Calculated properties

LAK ΔSCF on r2SCAN geometries predicts that an O atom (neighbours Zn at 1.87 Å (which has 4 O), In at 2.03 Å (4 O), In at 2.05 Å (5 O); 2.51 Å from the defect) at an O vacancy holding one H (charge +1; as H on metal; the missing O was bonded to 3 In; nearest metals In at 2.2 Å, In at 2.2 Å, In at 3.0 Å, Zn at 3.2 Å and In at 3.7 Å) in reduced-density amorphous InGaZnO₄ (ρ = 4.75 g cm⁻³) (remark: not checked against measurements; a learned potential made the glass; without the cell's charged background, about 0.2 eV higher per unit of positive charge) has a core-level O 1s binding-energy shift (relative to its element's mean in the defect-free film) of -0.08 eV.